{"compound": "B1 MgO", "system": "barium atom occupying a magnesium lattice site (BaMg), electrically neutral, 1x10^20 defects/cc", "method": "r²SCAN + T-matrix and Boltzmann transport", "remark": "this method missed its lab check", "LTC at 300 K with a 20 nm boundary MFP [W/(m·K)]": 15.0, "LTC at 300 K with a 100 nm boundary MFP [W/(m·K)]": 21.8, "LTC at 300 K with a 1000 nm boundary MFP [W/(m·K)]": 27.5}
{"compound": "m-HfO2", "system": "lanthanum atom occupying a hafnium lattice site (LaHf), 1 × 10²⁰ defects per cm³ in the -1 charge state, phonon-carrier scattering not included, axes chosen so that a < b < c", "method": "PBEsol (partly with r²SCAN force constants) + T-matrix and Boltzmann transport", "remark": "the same calculation in r2SCAN missed its lab check on dopants that give free carriers; the defect's scattering is probably a little low; the host's anharmonic force constants fit less well than usual", "lattice thermal conductivity along the a axis at 300 K [W/(m·K)]": 11.1, "b-axis lattice thermal conductivity κ_lat at 300 K [W/(m·K)]": 12.8, "phonon thermal conductivity normal to the (001) plane at 300 K [W/(m·K)]": 9.53}
{"compound": "α-Al2O3", "space_group": "R-3c", "system": "C on Al's site, charge +1, C relaxed off the site, no free-carrier scattering, 1e20 defects/cm³", "method": "r²SCAN + T-matrix and Boltzmann transport", "remark": "this method missed its lab check on dopants that give free carriers; the defect's scattering is probably a little low", "κ_lat perpendicular to c at 300 K [W/(m·K)]": 30.0, "phonon thermal conductivity parallel to the c-axis at T = 300 K [W/(m·K)]": 30.8}
{"compound": "w-AlN", "system": "silicon atom occupying a nitrogen lattice site (SiN), -1 charge state, 1 × 10²⁰ defects per cm³, excluding scattering by free carriers, isotropic average", "method": "HSE06 (partly with r²SCAN force constants) + T-matrix and Boltzmann transport", "remark": "the same calculation in r2SCAN missed its lab check on dopants that give free carriers; the change in the bonds probably reaches beyond the atoms calculated", "phonon thermal conductivity at 300 K with the defect's mass mismatch but unchanged force constants [W/(m·K)]": 304}